Formula; Symmetry; Case; Method; Remark; Result
a 4-layer stack of MoS2 in AbA BcB CaC AbA stacking; -; sites lettered from the bottom, anions in capitals, in an applied vertical field D/ε0, positive upward, atoms held fixed, steps are vacuum above minus below, without the applied field's own drop; rev-vdW-DF2; not checked against measurements; electrostatic potential step at 2 V/nm 4000.2 mV
Sc-substituted wurtzite AlN (25% cation-site substitution); -; (0001) thin film, in-plane biaxial strain -1%, one Al36Sc12N48 quasirandom supercell, homogeneous ferroelectric switching along the path through the planar h-BN-like configuration; DFT (PBEsol); not checked against measurements; "switching barrier 312.2 meV per formula unit; energy of the reversed state relative to the start, with the dopants left in place 3.4 meV per formula unit"
PH3 on the (101) face of low-cristobalite SiO2 bearing 4.9 single silanol groups per nm²; -; intact molecule, surface coverage 0.61 nm^-2; r²SCAN+rVV10; this method missed its lab check; adsorption energy (negative if bound) -0.33 eV
N on O's site in amorphous In-Ga-Zn oxide (In:Ga:Zn = 2:1:3); -; at an O site originally bonded to In at 2.19 Å, In at 2.22 Å, In at 2.23 Å, In at 2.25 Å, Fermi level at the conduction band minimum, against ½N2 and ½O2; HISS; "a learned potential made the glass; not checked against measurements, and a related check on crystals missed; a single hole may be bound too weakly; one site in one model; includes a lasting rearrangement of the glass"; formation energy (charge 0) 4.94 eV
the gas-phase ligand exchange SiHCl3 + Al(CH3)3 → SiCl3CH3 + AlH(CH3)2; -; -; ωB97X-D3(BJ); -; "Si-C distance (new bond in the first product) 1.84 Å; Si-C Mayer bond order (new bond in the first product) 1.18; Hirshfeld charge on the Si in the first product 0.36 e; Al-H distance (new bond in the second product) 1.59 Å; Al-H Mayer bond order (new bond in the second product) 0.94; Hirshfeld charge on the Al in the second product 0.55 e"
wurtzite AlN co-doped with Ca (16.7% of cation sites) and Zr (16.7% of cation sites); -; (0001) monodomain film, in-plane biaxial strain 0%, a single quasi-random Al32Ca8Zr8N48 configuration; DFT (PBEsol); the same calculation in r2SCAN+rVV10 missed its lab check; piezoelectric constant d33,f of a clamped film (along its normal) 9.60 pm/V
near-interfacial O_i defect in an a-Al2O3/a-InGaZnO4 stack; -; 0.8 Å into the amorphous InGaZnO4 from interface 1, bonded to 1 O at charge +2, bonded to 1 Al + 1 Ga + 1 Zn at charge -2; HSE06 hybrid DFT; "one site in one model; a metastable level; this method missed its lab check; includes rebonding"; mass-weighted displacement ΔQ between the charge states (+1/0) 11.8 amu^½ Å
clean Pt(111) surface; -; one impact of a neutral 4 eV Xe atom, configuration of maximum force on the projectile, approach at 45° from perpendicular, extrapolated incoming path passing two first-layer Pt atoms at 1.34 and 1.03 Å, target temperature 0 K; PBEsol on r²SCAN geometries; "not checked against measurements; one trajectory, not a mean"; potential energy (relative to the slab at rest and the projectile far away) 1.18 eV
the reaction MoN(PF3)* → Mo(PF3)* + N* on Mo/N-terminated β-Mo2N(001); -; -; optB88-vdW//rev-vdW-DF2; this method puts whole depositions too far uphill; reaction energy (each species adsorbed separately) 0.33 eV
surface reaction MoO2Br2_ads + Si_ads → MoO2Br_ads + SiBr_ads on Si-terminated tetragonal MoSi2(112); -; -; harmonic transition-state theory on rev-vdW-DF2; this method missed its lab check on barriers; "log10 of the forward rate constant in s⁻¹ (200 °C, per site at unit coverages) 1.6; log10 of the forward rate constant in s⁻¹ (300 °C, per site at unit coverages) 3.4; log10 of the forward rate constant in s⁻¹ (400 °C, per site at unit coverages) 4.7"
Hf (hafnium); P63/mmc, hexagonal; γ-line for a rigid shift of 1/3[-12-10] on the (10-10) plane; RPBE on r²SCAN geometries; not checked against measurements; unstable stacking fault energy (relaxed only along the normal) 375 mJ/m²
LaRu3Si2; P6/mmm, hexagonal; r2SCAN lattice parameters and atomic positions; r²SCAN + spin-orbit coupling + Boltzmann transport with a constant relaxation time; "the same calculation in r2SCAN missed its lab check on Hall coefficients for a constant mean free path; the mean Hall coefficient's sign depends on the scattering that is assumed; so anisotropic that a polycrystal's value can lie far from the mean"; "ordinary weak-field Hall coefficient at 295 K (negative if electron-like) (field along a) 7.94 ×10⁻¹⁰ m³/C; ordinary weak-field Hall coefficient at 295 K (negative if electron-like) (field along c) -12.1 ×10⁻¹⁰ m³/C; ordinary weak-field Hall coefficient at 295 K (negative if electron-like) (averaged over directions) 1.26 ×10⁻¹⁰ m³/C"
O-deficient site (V_O) with added F close to the a-HfO2/a-In2O3 interface; -; a-In2O3 side of interface 1, d = 1.3 Å; HSE06 hybrid DFT; "one site in one model; a nearby site is lower; a lower state of another sort isn't counted; a lower structure may be missing; not checked against measurements"; "passivation reaction energy (negative if exothermic) exchanging atoms with F2 molecules (Fermi level at mid-gap of amorphous In2O3) -2.52 eV; passivation reaction energy (negative if exothermic) from HF, releasing 1/2 H2 (Fermi level at mid-gap of amorphous In2O3) 0.38 eV"
p(2×2) asymmetric-dimer reconstruction of clean Si(100); -; "C atom (bonded to O and W; C-O 1.14 Å, C-W 2.10 Å; one of 2 alike) of intact adsorbed W(CO)6, adsorbate coverage of 0.85 per nm²"; HSE06 ΔSCF on r²SCAN+rVV10 geometries; "its lab check passed, but had no case like this; at best metastable, as a reacted form is lower; less sure, as electrons probably drifted into a level that the hole pulls down"; core-level C 1s binding energy (from the vacuum level of the adsorbate-free surface, calibrated to one measured line) 292.81 eV
reaction RuCp2* → Ru(cyclo[CCHCHCHCH])(Cp)* + H* on Ru(0001) precovered with 10.1 O per nm²; -; A = 1.59 nm²; rev-vdW-DF2; "this method missed its lab check on clean surfaces' barriers; the barrier may be too low, as DFT didn't follow the whole path; any barrier to entering the layer is left out"; energy of the transition state relative to the gas-phase reactant -0.72 eV
InN (indium nitride); -; Al_In, BTE-RTA at 300 K, neutral defect density of 1e20 cm^-3; HSE06 (partly with r²SCAN force constants) + T-matrix and Boltzmann transport; the same calculation in r2SCAN missed its lab check; "phonon frequency (below which 50% of the heat is carried) 1.7 THz; phonon mean free path (below which 50% of the heat is carried) 460 nm"